Simulation summary

Q: What does HSE06 give for CsDyZnSe3 [Cmcm] (remark: 4f levels left out)?
A: The calculated band gap is 3.08 eV.

Task: estimate the r2SCAN+rVV10 result for Nb2Te3 [P21/m].
Answer: calculated band gap 0.00 eV

Q: What does HSE06 give for RbC2O2 [C2/m]?
A: The calculated band gap is 4.20 eV.

Task: estimate the HSE06 result for CeHCl2 [P63/mmc].
Answer: calculated band gap 4.27 eV

Q: What does r2SCAN+rVV10 give for ErNaS2 [I41/amd] (remark: 4f levels left out)?
A: The calculated band gap is 2.44 eV.

Q: What does r2SCAN give for Mg2PtAl [P63/mmc]?
A: The calculated band gap is 0.00 eV.

Q: What does HSE06 give for rock-salt MgSe [Fm-3m]?
A: The calculated band gap is 2.65 eV.
As measured, MgSe (zincblende, F-43m) has a band gap of 4.0 eV.

Q: What does an optimally tuned hybrid give for beta-Mg2P2O7?
A: The calculated band gap is 9.61 eV.

Task: estimate the HSE06 result for cubic Mo2HfO8 [P213].
Answer: calculated band gap 5.00 eV

Task: estimate the HSE06 result for Mn2YO5 [Pbam].
Answer: calculated band gap 3.18 eV
As measured, Mn2YO5 (Pbam) has an optical gap of 1.21 eV.

Task: estimate the HSE06 result for ScGdO3 [Ibca].
Answer: calculated band gap 5.23 eV

Q: What does DD-RSH-CAM with spin-orbit coupling give for ScGeSe3 [R-3]?
A: The calculated band gap is 2.06 eV.

Task: estimate the r2SCAN+rVV10 result for Zn4CaTe5 [P3m1].
Answer: calculated band gap 1.51 eV

Task: estimate the r2SCAN+rVV10 result for K3TeF7 [P4/mbm].
Answer: calculated band gap 3.97 eV

Task: estimate the HSE06 result for CdAg2GeTe2Se2 [C2].
Answer: calculated band gap 0.96 eV

Task: estimate the r2SCAN+rVV10 result for ordered Sc2Se2.5S0.5 [C2/m].
Answer: calculated band gap 0.00 eV

Task: estimate the DD-RSH-CAM with spin-orbit coupling result for AgZnGaSe3 [I-42d].
Answer: calculated band gap 1.99 eV

Q: What does HSE06 give for GaMgF5 [P-1]?
A: The calculated band gap is 7.98 eV.

Q: What does r2SCAN give for ScVO3 [Pnma]?
A: The calculated band gap is 0.56 eV.

Task: estimate the DD-RSH-CAM with spin-orbit coupling result for SbBF8 [P21/c].
Answer: calculated band gap 11.61 eV

Q: What does HSE06 give for BeSiAsP [Cc]?
A: The calculated band gap is 1.71 eV.

Q: What does DD-r2SCANH with spin-orbit coupling give for ZrCu2Rb2S4 [C2/m]?
A: The calculated band gap is 0.92 eV.

Task: estimate the DD-r2SCANH with spin-orbit coupling result for ZnCd2S3 [Imm2].
Answer: calculated band gap 2.87 eV

Task: estimate the G0W0 with spin-orbit coupling result for Pb3B2O6 [C2/m].
Answer: calculated band gap 4.36 eV

Q: What does HSE06+D3 give for AlS [R3m]?
A: The calculated band gap is 2.08 eV.

Task: estimate the DD-r2SCANH with spin-orbit coupling result for BiSrO3 [P21/c].
Answer: calculated band gap 1.31 eV

Q: What does HSE06 give for In2Te5(I) [Cc]?
A: The calculated band gap is 1.30 eV.

Task: estimate the DD-r2SCANH with spin-orbit coupling result for VAgCs2S4 [Fddd].
Answer: calculated band gap 3.33 eV

Q: What does r2SCAN give for Ir2Ni [Immm]?
A: The calculated band gap is 0.00 eV.

Q: What does HSE06 give for SnAl2Te [I-42d]?
A: The calculated band gap is 1.64 eV.

Task: estimate the HSE06 result for ordered ZnSe0.5S0.5 [I-42d].
Answer: calculated band gap 2.84 eV

Q: What does HSE06 give for Cs3As2Br9 [P-3m1]?
A: The calculated band gap is 2.55 eV.